First-principles data

single H2O molecule + free-standing graphene with an N-substituted divacancy (4 rim atoms replaced by N); rev-vdW-DF2 on r2SCAN+rVV10 geometries (remark: r2SCAN+rVV10 missed its lab check on the few such cases measured; one such state, which may not be the lowest); energy change on dissociative chemisorption from the free gas -0.28 eV
layer of SiO2 on top of Si3N4, Si atom (bonded to 1 O at 1.65 Å, 2 N at 1.72 to 1.73 Å and 1 Si at 2.30 Å; 1.4 Å from the defect's centre; 1.2 Å into the amorphous Si3N4 from the interface) at an O vacancy (charge 0; 0.2 Å into the amorphous SiO2 from the interface) in a stack; HSE06 ΔSCF (remark: atoms' shifts narrowly missed their lab check; one small model of the interface; the frozen core made Si's shifts 12% too large in test molecules); EB(Si 2p, with defect) − EB(Si 2p, same atom without defect) -0.72 eV
SiH2I2* on Si-terminated TaSi2(10-12) precovered by CH3* at 7.9 nm⁻², slab cell with a surface area of 1.53 nm²; rev-vdW-DF2 (remark: this method missed its lab check on clean surfaces; the surface itself rearranges; an adsorbed state may be short-lived; it may split as it lands; the layer has a lower arrangement that the search missed; it binds differently on the clean surface); change in adsorbate binding energy from the clean surface (positive = weakened, negative = strengthened) 0.71 eV
Ir in Fm-3m, solute Mn on the (111) surface, manganese coverage of one atom per 8.1 Å of step, on unreconstructed vicinal (332) with terraces of width 12.5 Å and close-packed B steps exposing triangular microfacets; r2SCAN+rVV10 on rescaled PBEsol geometries (remark: this method missed its lab check; a single point with large forces left, so relaxing it would change the energy); energy gain on moving from the preferred terrace site to the preferred step site (positive if more stable at the step) 0.45 eV; change in step energy per unit length on moving Mn from the terrace to the step -55 meV/Å; dilute-limit Boltzmann estimate of log10(best step site occupancy/best terrace site occupancy) at 25 °C 7.6; dilute-limit Boltzmann estimate of log10(best step site occupancy/best terrace site occupancy) at 200 °C 4.8; dilute-limit Boltzmann estimate of log10(best step site occupancy/best terrace site occupancy) at 400 °C 3.4
additional I atom adsorbed on the Si-terminated (112) surface of tetragonal MoSi2 carrying 5.6 preadsorbed I per nm², slab cell with a surface area of 1.24 nm²; r2SCAN+rVV10//rev-vdW-DF2 (remark: the same calculation in rev-vdW-DF2 missed its lab check on clean surfaces; the surface itself rearranges; the layer rearranges into a higher form than its reference, and a lower one may exist); Ead (negative = bound) -1.76 eV; change in adsorbate binding energy from the clean surface (positive = weakened, negative = strengthened) 1.03 eV
amorphous In-Ga-Zn oxide (In:Ga:Zn = 1:3:6), O atom (bonded to 2 Ga and 1 Zn; 3.56 Å from the defect) at an O vacancy holding two H (charge +2; as one H on metal and a hydroxyl; the missing O was bonded to 1 Ga and 3 Zn; nearest metals Ga at 1.6 Å, Zn at 2.1 Å, Zn at 2.1 Å, Zn at 2.6 Å and In at 3.4 Å); HSE06 on r2SCAN geometries (remark: such values missed their lab check; a learned potential made the glass); electric quadrupole coupling constant C_Q of the O-17 nucleus 4.70 MHz
adsorbate-free GaN(10-10), ordered monolayer of the sulfonic acid C6H6O3S (R-SO3H → RSO3* + H*, R = phenyl, H* on a surface anion), grafting density 4.06 molecules/nm², 2 per simulation cell; BEEF-vdW on rev-vdW-DF2 geometries (remark: this kind of calculation missed its lab check; such changes were mostly too negative); WF shift vs. uncoated substrate (flat-band vacuum-level step) -1.07 eV
reaction N2* → 2 N* on Al/Cu-terminated η2-CuAl(001) (axes b < c < a); harmonic transition-state theory on r2SCAN+rVV10//rev-vdW-DF2 (remark: the same calculation in rev-vdW-DF2 missed its lab check on barriers); log10(kf/s⁻¹) at 200 °C -6.4; log10(kf/s⁻¹) at 300 °C -3.3; log10(kf/s⁻¹) at 400 °C -1.1; log10 of the reverse rate coefficient in s⁻¹ per surface site at 300 °C, for unit coverages of the reacting species -9.4; log10 of the reaction probability per incident gas molecule at 300 °C -16.4
am-Ga2O3, O atom (bonded to 3 Ga at 1.83 to 2.01 Å) (the 3rd highest in coupling of 5 such), melt-quench model no. 6, without defects; r2SCAN with semicore states (remark: such values missed their lab check; a learned potential made the glass); electric quadrupole coupling constant C_Q of the O-17 nucleus 5.73 MHz
a free-standing (101) film of 5 cation layers cut from tetragonal (P42/nmc) HfO2, indexed on a 3.6 × 3.6 × 5.2 Å cell, with 4 × (O replaced by NH) on each face per 45 Å² cell; r2SCAN+rVV10 (remark: not checked against measurements; the bare film is only metastable; it may have no barrier to the lower form; only metastable); ΔE per O → NH substitution vs. the bare slab (NH3 in, H2O out, negative if favorable) 1.108 eV
clean Rh(111) single-crystal surface, ordered monolayer of the phosphonic acid C6H2F5O3P (R-PO(OH)2 → RPO3H* + ½ H2, R = pentafluorophenyl), grafting density 3.22 molecules/nm², 2 per simulation cell; optB88-vdW on rev-vdW-DF2 geometries (remark: not checked against measurements); ΔE_rxn per molecule (vs uncoated surface + gas, negative if favourable) -2.09 eV
near-interface Si vacancy in SiO2/Si(111), 1.5 Å from interface 2 into the Si, bonded to 4 Si atoms; HSE06 hybrid DFT (remark: one site in one model; one charge is only metastable; a nearby site is lower; a lower state of another sort isn't counted; includes a wider rearrangement of the stack; the carrier is trapped on other atoms nearby; this method missed its lab check); defect level (-1/-2) above EV of silicon 1.62 eV; distance of the (-1/-2) trap level below EC of Si -0.49 eV; (-1/-2) charge transition level above the a-SiO2 VBM 5.27 eV; trap level (-1/-2) below EC of a-SiO2 2.21 eV
amorphous InGaZnO4 surface carrying 6.9 × 10¹⁴ OH/cm², band of the Ga-O stretch of O bonded to Ga and Mo (mixed with the Mo-O stretch of O bonded to Ga and Mo; one mode per cell) at the reacting site after the step O-MoO2Cl* + H2O → O-MoO2(OH)* + HCl (earlier: MoO2Cl2 binds at O-H and loses Cl as HCl), 1.2 nm² per periodic cell; r2SCAN+rVV10 (remark: one small patch, and a learned potential made the glass; the product may have lower forms); average length of the bonds undergoing the stretching vibration 1.844 Å; Cartesian interatomic force constant along the bond 11.7 eV/Å²; assigned motion's contribution to the vibrational band 76 %
Si vacancy near the SiO2/4H-SiC(1-100) interface, depth 1.0 Å on the 4H-SiC side of interface 1, 3C+1O coordination; TASK (remark: one site in one model; the defect moves or rebonds away from this site; includes a wider rearrangement of the stack; the same calculation in HSE06 missed its lab check); defect effective U parameter centered on charge state +1 -0.46 eV; defect effective U parameter centered on charge state 0 1.23 eV
defect complex of an oxygen vacancy and an added sulfur atom near the a-SiO2/a-InGaZnO4 heterointerface, distance from interface 1 into the amorphous InGaZnO4: 1.3 Å; HSE06 hybrid DFT (remark: one site in one model; a lower structure may be missing; the passivant doesn't stay bonded at the defect; includes a wider rearrangement of the stack; an unsure charge correction; its depth differs with its charge; not checked against measurements); reaction energy for defect passivation referenced to orthorhombic S8 (negative for exothermic), Fermi level at gap centre of amorphous InGaZnO4 -2.79 eV; passivation reaction energy (negative if exothermic) from H2S, releasing H2, Fermi level at mid-gap of amorphous InGaZnO4 -2.36 eV
gas-phase ion-pair formation e⁻ + S(OEt)2 → S(OEt)⁻ + OEt⁺ (rearranged) + e⁻; PBE0-D3(BJ)//ωB97X-D3(BJ) (remark: not checked against measurements); reaction threshold energy from thermochemistry at 0 K 7.39 eV
Ag diffusion along the coincidence interface of Cu(111) with C-terminated 3C-SiC(-1-1-1), lattices matched 13:9 by surface cells, in-plane rotation 13.9°, SiC lattice strained to fit by -1.4% and -1.4%; DFT (PBEsol) (remark: the same calculation in r2SCAN missed its lab check; an idealized interface); diffusion activation energy along [-101], including any defect formation 1.52 eV; diffusion activation energy along [1-21], including any defect formation 1.52 eV; change in diffusion activation energy from bulk to boundary (direction of lowest activation energy) -0.40 eV; effective boundary activation energy with segregation, Qgb + E_seg, minus the bulk activation energy (lowest-Q direction) -0.43 eV
bixbyite In2O3 in Ia-3, gallium–nitrogen defect pair (Ga_In–N_O), charge +2, spin 1/2, on the In site with 6 O at a mean 2.19 Å, about C1 symmetry, nucleus: In with 5 O at 2.16 to 2.18 Å and 1 N at 2.54 Å, 2.54 Å from the atom with the most spin; PBEsol on HSE06 geometries; ¹¹⁵In nuclear quadrupole coupling constant 154 MHz; local spin population from Voronoi analysis -0.001 electrons
Ni on a Si site at the Si-terminated NiSi2(111)/O-terminated α-quartz SiO2(0001) coincidence interface, single antisite per 0.88 nm², domain-matched 7:4 in surface cells, rotated 19.1°, residual strain of 2.4% and 2.4% in the SiO2; r2SCAN meta-GGA (remark: this method missed its lab check; an idealized interface, with no sites tried inside the SiO2; the partner has distorted; a lower, rearranged form isn't counted; the conductor would break within itself first; the bare oxygen-rich face may have a lower form); antisite-induced change in W_sep per atom, Rice–Wang thermodynamic model, antisite on the NiSi2 fracture surface (negative if embrittling) -0.78 eV; areal change in work of separation, antisite atom on the NiSi2 fracture surface -0.14 J/m²
wurtzite AlN in P63mc, Hf on Al's site next to Mg on Al's site, charge -1, spin 1/2, about Cs symmetry, nucleus: N with 3 Al at 1.87 to 1.89 Å and 1 Hf at 2.12 Å, 2.12 Å from the atom with the most spin; r2SCAN on HSE06 geometries (remark: rough, as it's sensitive to the k-mesh; in a test radical the isotropic part was over 25% off the all-electron value); isotropic hyperfine parameter A_iso of ¹⁴N 7.99 MHz; ¹⁴N dipolar HFCC A_dip (A∥ = A_iso + 2A_dip) 1.31 MHz
bare Cu(111), C atom (bonded to 3 H and C; one of 6 alike) of intact adsorbed 2,2,6,6-tetramethyl-3,5-heptanedione (enol), coverage 0.67 per nm²; RPBE ΔSCF on r2SCAN+rVV10 geometries (remark: not checked against measurements); core-level C 1s binding-energy shift (relative to C bonded to 3 H and C in gaseous Hthd, a mean over 6 such atoms, after adding the adsorbate-free surface's work function) -0.97 eV
(101) surface of α-cristobalite SiO2 with 4.9 Q³ silanols per nm², reaction O-AlMe2* + MeOH → O-AlMe(OMe)* + CH4 (co-reactant's ligand exchange; following O-H* + AlMe3 → O-AlMe2* + CH4; the grafted Al is bonded to one O and one OH of the surface), A_cell = 1.63 nm²; r2SCAN+rVV10; TS bond length of the new Al-O bond 1.89 Å; TS bond length of the new H-O bond 1.30 Å; TS bond length of the new H-C bond 1.41 Å; transition-state O-H bond length, shorter of the two bonds broken 1.12 Å; transition-state O-H bond length, longer of the two bonds broken 1.22 Å; saddle-point distance R(Al···C) of the bond broken in the reaction 2.07 Å
rhombohedral AlF3, bismuth atom occupying an aluminum lattice site; r2SCAN meta-GGA; no. of unpaired electrons for defect charge +2 0.0; no. of unpaired electrons for defect charge +1 1; no. of unpaired electrons for defect charge 0 0.0; no. of unpaired electrons for defect charge -1 1; no. of unpaired electrons for defect charge -2 0.0; Bi local moment for q = +1 (PAW sphere) 0.21 μB
bare β-Si3N4(0001), surface N atom (bonded to 2 Si, and to Si of the adsorbate; 0.2 Å below the adsorbate-free surface's top heavy atom; N-Si 1.73 to 1.74 Å, N-adsorbate Si 1.76 Å) beside reacted Si2H6 (split into SiH2 (on N and Si), H (on Si) and SiH3 (on N and Si)), coverage 0.67 per nm²; r2SCAN ΔSCF on r2SCAN+rVV10 geometries (remark: its lab check passed, but had no case like this; the surface is metastable, as it has a lower form; other products may be lower); N 1s binding energy (referenced to the vacuum level of the adsorbate-free surface, calibrated to one measured line) 402.98 eV; N 1s relative binding energy (substrate line set to zero) 0.35 eV; initial-state N 1s chemical shift referenced to the substrate signal 0.28 eV; N 1s core-level shift from the substrate line (final-state part only) 0.07 eV